Simulation summary

With PBEsol, we obtain for the (110) facet of cubic HfTiMoNi intermetallic [F-43m] (6.6-Å-thick slab) a vacuum work function of 4.41 eV. With HSE06, we obtain for the (10-11) facet of rhombohedral Ti3Nb2Al2 intermetallic [R-3m] (7.6-Å-thick slab) a vacuum work function of 3.58 eV. With r²SCAN+SOC, we obtain for the (11-20) surface of Ti2Nb2C3N [R-3m] (4.6 Å film) a vacuum work function of 3.83 eV. Calculations on a 2D sheet of V3S2 (vanadium sulfide) with WC yield a vacuum work function of 4.35 eV. With PBEsol, we obtain for the (001) facet of monoclinic TaV2N (tantalum vanadium nitride) [C2/m] (11.3-Å-thick slab) a vacuum work function of 3.65 eV. Calculations on the (101) facet of tetragonal Ti3IrRh2 intermetallic [P4/mmm] (8.4-Å-thick slab) with r²SCAN yield a vacuum work function of 3.64 eV. Calculations on the (10-10) facet of trigonal LaScNi2Sn2 intermetallic [P-3m1] (15.3-Å-thick slab) with r²SCAN yield a vacuum work function of 4.60 eV. With rev-vdW-DF2, we obtain for the (110) facet of tetragonal RhPt intermetallic [I41/amd] (9.5-Å-thick slab) a vacuum work function of 5.27 eV. With r²SCAN, we obtain for the (001) facet of cubic BaIr2 intermetallic [P4332] (8.4-Å-thick slab) a vacuum work function of 3.30 eV. With r²SCAN+SOC, we obtain for the (010) facet of orthorhombic Zr2TiN (zirconium titanium nitride) [Immm] (6.1-Å-thick slab) a vacuum work function of 3.24 eV. Calculations on the (0001) facet of rhombohedral Au2AgZn4 intermetallic [R-3m] (20.7-Å-thick slab) with r²SCAN+SOC yield a vacuum work function of 4.20 eV. Calculations on the (10-10) facet of rhombohedral Sc3Rh4Zn intermetallic [R-3m] (3.8-Å-thick slab) with HISS yield a vacuum work function of 3.74 eV.